{"formula": "Co_1 on Al(111)", "case": "adsorbed without reacting with the surface", "xc": "RPBE", "remark": "the same calculation in r2SCAN+rVV10 missed its lab check", "single-atom adsorption strength relative to the gas-phase atom (higher = more strongly bound) [eV]": 3.13}
{"formula": "amorphous InGaZnO4 of low density (5.24 g/cm³)", "case": "O atom (bonded to 2 In and 2 Zn at 1.92 to 2.17 Å), defect-free, quenched sample 6", "xc": "DFT-r2SCAN", "remark": "such values missed their lab check; a learned potential made the glass", "electric quadrupole coupling constant C_Q of the O-17 nucleus [MHz]": 3.32, "EFG tensor asymmetry": 0.75}
{"formula": "bare tungsten(110)", "case": "reaction [C2H5O]* + Hf(NMe2)4 → NMe2* + [C2H5O]Hf(NMe2)3 (Hf(NMe2)4 = tetrakis(dimethylamido)hafnium) at a full inhibitor layer of ethanol (bound by EtOH → C2H5O* + ½ H2; 6.7 per nm²), surface cell area 1.48 nm²", "xc": "r2SCAN+rVV10", "remark": "not checked against measurements", "reaction energy from the separated reactants to the adsorbed products [eV]": 0.18}
{"formula": "PH2 adsorbed on CsCl-type RuSi(110) with Ru/Si termination", "xc": "rev-vdW-DF2", "closest P(ads)–Ru(surf) contact [Å]": 2.37, "length of the P–H bond in the adsorbed state [Å]": 1.43}
{"formula": "solid Sr(C9H23N3)(C2H12B2N)2 (C9H23N3 has SMILES CN(C)CCN(C)CCN(C)C, C2H12B2N has SMILES [BH3-][N+]([BH3-])(C)C)", "case": "molecular crystal, SG P21/c, 4 f.u./primitive cell, hypothetical packing modeled on the Ba analog", "xc": "rev-vdW-DF2", "ρ [g cm⁻³]": 1.108, "lattice parameter along the unique axis [Å]": 18.173}
{"formula": "non-crystalline In–Ga–Zn oxide with [In]:[Ga]:[Zn] = 1:2:1", "case": "O atom (bonded to 1 In and 2 Ga at 1.83 to 2.08 Å), no defects, quench #4", "xc": "LAK on r2SCAN geometries", "remark": "such values missed their lab check; a learned potential made the glass", "electric quadrupole coupling constant C_Q of the O-17 nucleus [MHz]": 5.56}
{"formula": "gaseous cyclo[C(C(CH3)2)CHCHC(CH2)CHCH]", "case": "10 Pa in N2 carrier gas at 100 Pa", "xc": "unimolecular rate theory on CCSD(T)//PBE0-D3(BJ)", "remark": "the same calculation in ωB97M-V missed its lab check on main-group rates; faster routes may be missing", "decadic logarithm of the maximum total rate coefficient for single-step unimolecular decomposition in s⁻¹ at 100 °C": -23.7, "decadic logarithm of the maximum total rate coefficient for single-step unimolecular decomposition in s⁻¹ at 200 °C": -15.1, "decadic logarithm of the maximum total rate coefficient for single-step unimolecular decomposition in s⁻¹ at 300 °C": -9.4, "decadic logarithm of the maximum total rate coefficient for single-step unimolecular decomposition in s⁻¹ at 400 °C": -5.5, "temperature at which the upper bound on the total single-step unimolecular decomposition rate constant reaches 0.01 s⁻¹ [°C]": 520}
{"formula": "cubic Si", "sg": "Fd-3m, No. 227", "case": "interstitial H at the (111) extrinsic stacking fault, defect charge of +1", "xc": "r2SCAN (VASP)", "q_Bader(H) at the lowest-energy site in or beside the fault [e]": -0.7, "d_min(H–Si) at the lowest-energy site in or beside the fault [Å]": 1.591, "Bader charge on H in the bulk-like region far from the fault [e]": -0.7, "d_min(H–Si) far from the fault [Å]": 1.585}
{"formula": "the reaction MoO2Cl2* → MoO2Cl* + Cl* on Mo(110) precovered with 5.3 H per nm²", "case": "1.12 nm² cell", "xc": "rev-vdW-DF2", "molybdenum-chlorine distance in the activated complex (bond being broken) [Å]": 3.09, "TS imaginary mode frequency with a frozen slab (absolute value) [cm-1]": 123, "net atomic Bader charges summed over the adsorbate in the transition state [e]": -2.35, "ΔZPE‡ (forward) [eV]": -0.02}
{"formula": "isolated neutral Tc–Pd diatomic system", "case": "lowest state found, E(AB) − E(A) − E(B)", "xc": "scalar-relativistic Hartree-Fock", "remark": "not checked against measurements", "interaction energy ΔE_int at 0.3 Å [eV]": 11571.7, "interaction energy ΔE_int at 0.35 Å [eV]": 7967.8, "interaction energy ΔE_int at 0.4 Å [eV]": 5483.2, "interaction energy ΔE_int at 0.45 Å [eV]": 3886.3, "interaction energy ΔE_int at 0.5 Å [eV]": 2849.0, "interaction energy ΔE_int at 0.6 Å [eV]": 1630.7}
{"formula": "gas-phase ligand exchange Pt(MeCp)(CH3)3 + AlH(CH3)2 → PtH(MeCp)(CH3)2 + Al(CH3)3", "xc": "r2SCAN-D4//ωB97X-D3(BJ)", "remark": "not checked against measurements", "heat of reaction ΔH at 298 K [kJ/mol]": -58.5}
{"formula": "the first transition state in the aqueous cleavage of the Si-H bond of Si(GeH3)(OH)2-H (a cluster model of SiGe) by HF", "case": "3 further explicit waters, etchant at 1 mol/L, associative path; at this point: Si-F forms and 2 H transfers", "xc": "ωB97M-V/SMD//B3LYP-D4", "Wiberg index of the scissile Si–H bond to the leaving group": 0.86, "IAO partial charge of the central Si [e]": 1.31, "IAO partial charge of the leaving hydrogen atom [e]": -0.21, "Si-F Wiberg bond order (forming bond)": 0.34}